Calculated properties

clean Ru(10-10), ordered monolayer of the carboxylic acid C5H10O2 (R-COOH → RCOO* + ½ H2, R = butyl); optB88-vdW on rev-vdW-DF2 geometries (remark: not checked against measurements; a small difference, which magnifies errors); grafting energy per additional molecule between grafting densities of 3.49 and 4.36 nm⁻² (negative = favourable): -2.5 eV